First-principles data

- SiGe (Fmmm, orthorhombic), (001) in-plane biaxial strain of -1%: AM05 E(ε) − E(0) 2.008 meV/atom, avg. in-plane stress (+ = tension) -1.401 GPa
- TiSi$_{3}$C$_{4}$ (P3m1, trigonal), +2.4% strain along the [0001] axis, no transverse cell relaxation: PBEsol E(ε) − E(0) 8.507 meV/atom, stress along the uniaxial loading direction (positive for tension) 10.29 GPa
- LiBiOSe (P4/nmm), -0.75% biaxial strain in the (001) plane: r2SCAN E(ε) − E(0) 0.991 meV/atom, avg. in-plane stress (+ = tension) -1.207 GPa
- Na$_{2}$KPO$_{3}$S (Cm, monoclinic), (001) in-plane biaxial strain of -0.5%: r2SCAN E(ε) − E(0) 0.140 meV/atom, avg. in-plane stress (+ = tension) -0.281 GPa
- monoclinic nickel diphosphide (C2/c, monoclinic), (010) in-plane biaxial strain of +1.5%: r2SCAN E(ε) − E(0) 5.240 meV/atom, avg. in-plane stress (+ = tension) 3.887 GPa
- In3Al4P7 (R3m), +2.4% uniaxial strain along [1-100]: r2SCAN E(ε) − E(0) 4.586 meV/atom, stress along the uniaxial loading direction (positive for tension) 2.719 GPa
- AlB$_{4}$N$_{5}$ (I$\bar{4}$m2, tetragonal), -2% [110] uniaxial strain: PET-MAD-S 1.6 (machine-learned potential) E(ε) − E(0) 4.084 meV/atom, stress along the uniaxial loading direction (positive for tension) -9.760 GPa
- NbCo2Cu (Fm-3m), +1.5% biaxial strain in the (001) plane, other dimensions held: PET-OMAD-S (machine-learned potential) E(ε) − E(0) 6.966 meV/atom, avg. in-plane stress (+ = tension) 5.965 GPa
- zinc-blende aluminum arsenide (F$\bar{4}$3m, cubic), (110) in-plane biaxial strain of -0.75%: r2SCAN E(ε) − E(0) 1.308 meV/atom, avg. in-plane stress (+ = tension) -1.229 GPa
- Ag$_{10}$PtAu intermetallic (Fmmm, orthorhombic), (100) in-plane biaxial strain of +3%: optB88-vdW (remark: doubtful) E(ε) − E(0) 15.75 meV/atom
- CdZnSSe (Pmm2), -1.2% biaxial strain in the (001) plane: optPBE-vdW E(ε) − E(0) 1.492 meV/atom, avg. in-plane stress (+ = tension) -0.690 GPa
- SbTe$_{5}$ (P2/m, monoclinic), (001) in-plane biaxial strain of +1%: PET-OMAD-S (machine-learned potential) E(ε) − E(0) 0.505 meV/atom, avg. in-plane stress (+ = tension) 0.196 GPa
- InAl3N4 (Pm), +2% biaxial strain in the (010) plane: PET-OMAD-S (machine-learned potential) E(ε) − E(0) 9.816 meV/atom, avg. in-plane stress (+ = tension) 6.739 GPa
- Ga3AlPAs3 (R3m), -1.2% biaxial strain in the (11-20) plane: PBEsol E(ε) − E(0) 3.170 meV/atom, avg. in-plane stress (+ = tension) -1.940 GPa
- V$_{5}$Ni intermetallic (P2/m, monoclinic), (001) in-plane biaxial strain of +1.5%, no out-of-plane cell relaxation: MEAM (force field) E(ε) − E(0) 7.227 meV/atom, avg. in-plane stress (+ = tension) 5.645 GPa
- Zn$_{2}$SSe (I$\bar{4}$2d, tetragonal), (110) in-plane biaxial strain of +0.5%: Stillinger-Weber (force field) E(ε) − E(0) 0.499 meV/atom, avg. in-plane stress (+ = tension) 0.739 GPa
- chalcopyrite ZnGeAs2 (I-42d), +1.2% biaxial strain in the (110) plane: PBEsol E(ε) − E(0) 2.853 meV/atom, avg. in-plane stress (+ = tension) 1.677 GPa
- anatase TiO2 (I41/amd), +1.5% shear strain between [001] and [100]: Buckingham (force field) E(ε) − E(0) 0.201 meV/atom, shear stress 0.381 GPa
- NbTaZr$_{2}$O$_{8}$F$_{2}$ (P2, monoclinic), (001) in-plane biaxial strain of +0.75%: r2SCAN E(ε) − E(0) 1.475 meV/atom, avg. in-plane stress (+ = tension) 2.344 GPa
- Na$_{2}$FrAsS$_{4}$ (I$\bar{4}$2m, tetragonal), (100) in-plane biaxial strain of +1.5%: r2SCAN E(ε) − E(0) 1.480 meV/atom, avg. in-plane stress (+ = tension) 0.530 GPa
- Mg$_{3}$Cu$_{2}$In intermetallic (P4/mmm, tetragonal), (001) in-plane biaxial strain of +0.75%: MS0 (remark: doubtful: the k-mesh, or the interpolation on it, may be too coarse) E(ε) − E(0) 0.518 meV/atom, avg. in-plane stress (+ = tension) 0.012 GPa
- zinc sulfide (P3m1, trigonal), (11$\bar{2}$0) in-plane biaxial strain of +2%, no out-of-plane cell relaxation: MACE-MPA-0 (machine-learned potential) E(ε) − E(0) 7.909 meV/atom, avg. in-plane stress (+ = tension) 2.997 GPa
- scandium indium gallium nitride (Sc$_{2}$InGaN$_{4}$) (Cmmm, orthorhombic), (100) in-plane biaxial strain of +3.6%, no out-of-plane cell relaxation: r2SCAN E(ε) − E(0) 41.09 meV/atom, avg. in-plane stress (+ = tension) 15.23 GPa
- IGZO (R3m, rhombohedral), applied [0001]–[11$\bar{2}$0] shear of +3%: PBEsol E(ε) − E(0) 1.974 meV/atom, shear stress 1.806 GPa
- Heusler InCu$_{2}$Sc, (001) in-plane biaxial strain of +1%: CHGNet 0.3.0 (machine-learned potential) E(ε) − E(0) 0.127 meV/atom, avg. in-plane stress (+ = tension) 0.153 GPa
- yttrium scandium indium nitride (YScInN$_{3}$) (Imm2, orthorhombic), (001) in-plane biaxial strain of -1.5%, no out-of-plane cell relaxation: r2SCAN E(ε) − E(0) 8.955 meV/atom, avg. in-plane stress (+ = tension) -7.261 GPa
- barium strontium telluride (BaSrTe$_{2}$) (R$\bar{3}$m, rhombohedral), +3% [11$\bar{2}$0] uniaxial strain: r2SCAN E(ε) − E(0) 4.636 meV/atom, stress along the uniaxial loading direction (positive for tension) 1.218 GPa
- scandium indium nitride (ScInN$_{2}$) (P3m1, trigonal), -3% [1$\bar{1}$00] uniaxial strain: LDA E(ε) − E(0) 5.449 meV/atom, stress along the uniaxial loading direction (positive for tension) -3.882 GPa
- Zn$_{2}$HgSeTe$_{2}$ (Imm2, orthorhombic), -0.5% [010] uniaxial strain: Stillinger-Weber (force field) E(ε) − E(0) 0.121 meV/atom, stress along the uniaxial loading direction (positive for tension) -0.274 GPa
- Pt$_{2}$PbSrBa$_{2}$O$_{6}$ (Cm, monoclinic), (010) in-plane biaxial strain of -1.6%: SevenNet-l3i5 (machine-learned potential) E(ε) − E(0) 5.021 meV/atom, avg. in-plane stress (+ = tension) -2.995 GPa
- cubic barium zirconate (Pm$\bar{3}$m, cubic), applied [110]–[001] shear of +3%: PBEsol E(ε) − E(0) 3.506 meV/atom, shear stress 2.563 GPa
- Ca$_{3}$S$_{2}$Te (P$\bar{3}$m1, trigonal), (0001) in-plane biaxial strain of -2.25%: r2SCAN E(ε) − E(0) 8.987 meV/atom, avg. in-plane stress (+ = tension) -2.446 GPa